* tetragonal Rb2HgO2 (110)/hexagonal CdSe (10-10): r2SCAN+rVV10 with HSE06 band edges valence band step from CdSe to Rb2HgO2 -0.696 eV, conduction band step from CdSe to Rb2HgO2 1.24 eV
* P21/c NdPO4(001) on I-42d AgGaTe2(101): r2SCAN+rVV10 with HSE06 band edges (remark: 4f levels left out) valence band step from AgGaTe2 to NdPO4 -3.58 eV, conduction band step from AgGaTe2 to NdPO4 2.87 eV
* Ama2 Sr2GeSe4(010) on Pca21 ZrO2(110): r2SCAN+rVV10 with HSE06 band edges valence band step from ZrO2 to Sr2GeSe4 2.11 eV, conduction band step from ZrO2 to Sr2GeSe4 -0.755 eV
* I-42d MgGeP2(110) on Fm-3m SnTe(110): r2SCAN+rVV10 with HSE06 band edges valence band step from SnTe to MgGeP2 -1.02 eV, conduction band step from SnTe to MgGeP2 0.811 eV
* rocksaline MgMoN2 (10-10)/monoclinic ScAl3N4 (010) [wurtzite (11-20)], coincidence cell 2: r2SCAN+rVV10 with HSE06 band edges valence band step from ScAl3N4 to MgMoN2 3.25 eV, conduction band step from ScAl3N4 to MgMoN2 -0.509 eV
* SiO2 (110) (I-42d)/cubic BeSe (110): r2SCAN+rVV10 with HSE06 band edges valence band step from BeSe to SiO2 -3.24 eV, conduction band step from BeSe to SiO2 1.25 eV
* tetragonal ZrO2 (100)/SiC (110) (F-43m): r2SCAN+rVV10 with HSE06 band edges valence band step from SiC to ZrO2 -3.39 eV, conduction band step from SiC to ZrO2 0.0826 eV [expt.: the interface of ZrO2 with SiC (4H): conduction band offset = 1.6 eV (ZrO2's edge is the higher)]
* P-3m1 CaZn2P2(0001) on P63mc CdS(10-10): r2SCAN+rVV10 with HSE06 band edges valence band step from CdS to CaZn2P2 1.06 eV, conduction band step from CdS to CaZn2P2 0.361 eV
* ε-GaSe (0001)/orthorhombic ScAlN2 (010) [wurtzite (10-10)]: r2SCAN+rVV10 with HSE06 band edges valence band step from ScAlN2 to GaSe -0.487 eV, conduction band step from ScAlN2 to GaSe -2.92 eV
* tetragonal CdZnTe2 (100) [zincblende (110)]/tetragonal InGaP2 (112) [zincblende (110)]: r2SCAN+rVV10 with HSE06 band edges valence band step from InGaP2 to CdZnTe2 -0.295 eV, conduction band step from InGaP2 to CdZnTe2 -0.546 eV
* Pmc21 AlInN2(100) [wurtzite (11-20)] on Cmcm Ta3N5(110), fit 2: r2SCAN+rVV10 with HSE06 band edges valence band step from Ta3N5 to AlInN2 -0.0686 eV, conduction band step from Ta3N5 to AlInN2 0.211 eV
* orthorhombic InGaN2 (010) [wurtzite (10-10)]/rhombohedral NaTmS2 (10-14), coincidence cell 2: r2SCAN+rVV10 with HSE06 band edges (remark: 4f levels left out) valence band step from NaTmS2 to InGaN2 0.387 eV, conduction band step from NaTmS2 to InGaN2 -1.19 eV
* tetragonal K2PdCl4 (001)/rhombohedral Al2O3 (01-12): r2SCAN+rVV10 with HSE06 band edges valence band step from Al2O3 to K2PdCl4 0.284 eV, conduction band step from Al2O3 to K2PdCl4 -4.86 eV
* β-In2S3 (001)/cubic AlAs (100): r2SCAN+rVV10 with HSE06 band edges valence band step from AlAs to In2S3 -0.203 eV, conduction band step from AlAs to In2S3 -0.251 eV
* rhombohedral RbLaO2 (0001)/cubic BaF2 (111): r2SCAN+rVV10 with HSE06 band edges valence band step from BaF2 to RbLaO2 6.54 eV, conduction band step from BaF2 to RbLaO2 2.45 eV
* tetragonal AlInAs2 (100) [zincblende (110)]/hexagonal MoSe2 (0001), coincidence cell 2: r2SCAN+rVV10 with HSE06 band edges valence band step from MoSe2 to AlInAs2 0.138 eV, conduction band step from MoSe2 to AlInAs2 0.134 eV
* rhombohedral CaCO3 (10-14)/monoclinic AsS2 (100): r2SCAN+rVV10 with HSE06 band edges valence band step from AsS2 to CaCO3 -1.49 eV, conduction band step from AsS2 to CaCO3 3.60 eV
* tetragonal CuBSe2 (103)/hexagonal AlN (10-10): r2SCAN+rVV10 with HSE06 band edges valence band step from AlN to CuBSe2 1.66 eV, conduction band step from AlN to CuBSe2 -1.64 eV
* kesterite Cu2ZnSnS4 (100)/orthorhombic Bi2GeO5 (100): r2SCAN+rVV10 with HSE06 band edges valence band step from Bi2GeO5 to Cu2ZnSnS4 2.35 eV, conduction band step from Bi2GeO5 to Cu2ZnSnS4 0.144 eV
* Cmcm Gd3NbO7(111) on Immm CsS(011): r2SCAN+rVV10 with HSE06 band edges (remark: 4f levels left out) valence band step from CsS to Gd3NbO7 -1.35 eV, conduction band step from CsS to Gd3NbO7 0.210 eV
* I-43m Ca4Al6O13(100) on I-43m Li3NbO4(100): r2SCAN+rVV10 with HSE06 band edges valence band step from Li3NbO4 to Ca4Al6O13 -0.401 eV, conduction band step from Li3NbO4 to Ca4Al6O13 -0.289 eV
* tetragonal Pr2O2Te (103)/tetragonal BaTiO3 (210): r2SCAN+rVV10 with HSE06 band edges (remark: 4f levels left out) valence band step from BaTiO3 to Pr2O2Te 2.05 eV, conduction band step from BaTiO3 to Pr2O2Te 1.01 eV
* tetragonal CdSnAs2 (110)/cubic CdSe (110): r2SCAN+rVV10 with HSE06 band edges valence band step from CdSe to CdSnAs2 0.839 eV, conduction band step from CdSe to CdSnAs2 -0.360 eV
* rhombohedral NaTmS2 (0001)/tetragonal CuGaSe2 (101): r2SCAN+rVV10 with HSE06 band edges (remark: 4f levels left out) valence band step from CuGaSe2 to NaTmS2 1.20 eV, conduction band step from CuGaSe2 to NaTmS2 3.00 eV